DFT results

The (010) surface of Ba3Pd2Cu2 in C2/m (4.4 Å film) was studied in HSE06, where its calculated electronic band gap equals 0.0 eV.
The (100) surface of BeAg2SnTe4 in I-42m (6.1 Å film) was studied in SOGGA (remark: doubtful: it includes the strain energy of another functional's geometry), where its specific surface energy equals 0.5 J/m^2.